First-principles data

Crystal, Symmetry, Case, Theory, Computed band gap [eV], experimental value
Ta2CoAl3, R-3m, at 7.5 GPa, hybrid DFT (HSE06), 0.00, -
ScGa4AlAs6, P3m1, -, OFR2, 0.94, -
cinnabar (mercuric sulfide), -, under biaxial strain of +1.6% in the (11-20) plane, HSE06+D3(BJ), 2.19, "unstrained HgS (cinnabar (alpha), P3121): band gap 2.1 eV (direct)"
SrPtP, P-6m2, -, r²SCAN+SOC, 0.00, -
Mg2Hg3Zn3Te8, P3m1, -, B1WC, 0.97, -
Li2MgZnAs2, P-4m2, -, DFT (LDA), 0.84, -
Li3Ti3Ir3SnSi2, Imm2, under biaxial strain of +2.25% in the (100) plane, hybrid DFT (HSE06), 1.66, -
TlPbGaF6, P3, -, r²SCANh, 5.52, -
Ba2S3, P-1, -, DFT (r2SCAN), 1.95, -
Zr2TiAuN, P4/mmm, lattice fixed to that of Zr2VAuN, AM05, 0.00, -
InGa2NAs2, Cm, -, hybrid DFT (HSE06), 0.00, -
Rb2AgTlI4, P2/m, -, DFT (PBEsol), 2.48, -